DFT results

(102) AgCu$_{2}$AsTe$_{4}$ surface (I$\bar{4}$2m, tetragonal), slab: large
functional: r2SCAN meta-GGA
DFT-r2SCAN adsorption energy of atomic hydrogen: -0.13 eV
DFT-r2SCAN adsorption energy of atomic chlorine: -0.20 eV
hydrogen adsorption energy minus chlorine adsorption energy with the r2SCAN meta-GGA functional: 0.07 eV